Simulation summary

Formula  Symmetry  System  Theory  Result
WSTe  -  two-dimensional crystal  r2SCAN+D3(BJ)  mean in-plane Young's modulus of the sheet 121.8 N/m
cubic NiPtFe6  Fm-3m, #225  neutral Fe-on-Pt antisite defect (Fe_Pt), 32 atoms per supercell  PBE  mean outward shift of the defect site's first shell of neighbours -0.037 Å; largest shift of a host atom 0.037 Å
TaNbN2  Pmc21  (010) surface, 5.7 Å film  PBE  density of states within about 0.2 eV of the Fermi level 0.417 states/eV per atom
KAgSb2S4  C2  (100) surface, 10.2 Å film  r2SCANh  ionization potential 5.5 eV